| formula | space group | system | method | calculated minimum vertical band gap [eV] |
|---|---|---|---|---|
| ordered Na0.5Li0.5AlO2 | Pc | (100) plane strained biaxially by +2% | WC | 4.074 |